Formula & Case & Theory & Remark & log10 of the relative uptake rate on Ru(0001) versus SiO$_{2}$ at 150 °C & log10 of the relative uptake rate on Ru(0001) versus SiO$_{2}$ at 250 °C & log10 of the relative uptake rate on Ru(0001) versus SiO$_{2}$ at 350 °C \\
\hline
bare Ru(0001) versus amorphous SiO2 with 4.1 OH per nm² & initial uptake of bis(cyclopentadienyl)ruthenium after the inhibitor acetylacetone (enol) (100 Pa; a full layer wherever it stays), precursor at 10 Pa & transition-state theory on r2SCAN+rVV10 (no better than guessing on published processes) & this method missed its lab check on sticking probabilities; first steps on ideal surfaces, not a film's selectivity; one patch of a glass that a learned potential made; the slab has a lower form; this approach missed its lab check on selectivity; uptake on Ru(0001) may be too high & 7.8 & 5.4 & 3.8 \\